DFT results

diffusion of the pair of substitutional Zn and a vacancy on Si sites in bulk MnP-type NiSi was studied in RPBE (remark: not checked against measurements), where its activation energy for migration equals 1.27 eV.
Within DFT-r2SCAN, ordered Ge-for-Ga substitution (1 per 8 Ga sites) in gallium(III) nitride (GaN) (P63mc, #186) (WZ structure, P3m1 Ga7GeN8 cell, charge state q = 0, tension ∥ [0001], other σij = 0) (remark: run without spin, though a magnetic state lies lower at the highest stress; on a coarse k-mesh that may miss the band edges) is found to have an energy gap Eg at the strain where the r2SCAN stress is largest (top of the filled states to bottom of the empty states, vanishing if the solute adds free electrons or holes) of 0.00 eV.
Within DFT-r2SCAN, a Zn atom (bonded to 5 O; to 4 O without the defect; 3.37 Å from the defect) at an O vacancy holding two H (charge 0; as two H on metals; the missing O was bonded to 3 In; nearest metals In at 1.8 Å, In at 2.3 Å, In at 2.4 Å, In at 3.1 Å and In at 3.3 Å) in amorphous InZnO_x (In/Zn = 5/1) (remark: such values missed their lab check; a learned potential made the glass) is found to have a C_Q (e²qQ/h) of ⁶⁷Zn of 28.2 MHz and a η (EFG) of 0.17.
Within DFT-r2SCAN, an O atom (bonded to 3 In and 1 Ga; 3.75 Å from the defect) at an O vacancy with one H 3.4 Å away (charge -1; as H on metal; the missing O was bonded to 3 In and 1 Ga; the metals nearest to the vacant site are In at 1.5 Å, In at 2.0 Å, Ga at 2.2 Å, In at 3.3 Å and Ga at 3.6 Å) in amorphous InGaO_x (In/Ga = 1/1) (remark: not checked against measurements; a learned potential made the glass; metals trap two of the electrons, and in HSE06 such forms are almost never as stable as charge +1; without the cell's charged background, about 0.2 eV higher per unit of positive charge; with the core hole its sign may differ) is found to have an initial-state oxygen 1s core-electron binding energy minus its mean value in the film without defects of 0.20 eV and an initial-state O 1s core-level binding energy shift relative to the same atom in the defect-free structure of -0.15 eV.
Within RPBE//rev-vdW-DF2, W(cyclo-CCHCHCHCHCH)* → W* + cyclo-CCHCHCHCHCH* on W(110) (remark: an adsorbate's ring lies on the surface, and has nearly left its metal) is found to have a forward activation barrier from the adsorbed reactant of 0.76 eV.
Within DFT-PBEsol, a 3-atom Fe cluster on bare tetragonal W2N(001), of the β-Mo2N type (lowest form found, including any reaction with the surface) (remark: it reacts with the surface, and a lower structure may well be missing; its magnetic state differs between methods; the surface is metastable, as it has a lower form) is found to have a shortest intracluster Fe–Fe distance of 2.62 Å, a minimum distance to surface N atoms of 1.80 Å, a Bader net charge on the supported cluster (positive = electron-deficient) of -0.31 e, a sum of the Hirshfeld spin moments of the cluster atoms of 2.2 μB and a cluster–substrate binding energy excluding the relaxation of the detached cluster (positive = bound) of 13.91 eV.
The reaction Zr(NEtMe)4 → Zr(NEtMe)3* + NEtMe* (dissociative adsorption) on bare TiN(100) (1.16 nm² cell) was studied in rev-vdW-DF2//r²SCAN+rVV10 (remark: not checked against measurements), where its adsorption energy before reaction (negative if bound) equals -2.48 eV, its reaction energy relative to the separated reactants equals -1.96 eV and its reaction energy for the lowest-energy site found, from separated reactants to product equals -2.31 eV.
IrF3* dissociation to IrF2* + F* at the (100) surface of iridium was studied in harmonic transition-state theory on r²SCAN+rVV10//rev-vdW-DF2 (remark: the same calculation in rev-vdW-DF2 missed its lab check on barriers; further bonds break past the saddle), where its log10 k_fwd (s⁻¹) at 200 °C equals 8.6, its log10 k_fwd (s⁻¹) at 300 °C equals 9.5, its log10 k_fwd (s⁻¹) at 400 °C equals 10.1 and its 300 °C reverse rate constant per site at unit coverages, log10(k/s⁻¹) equals 4.7.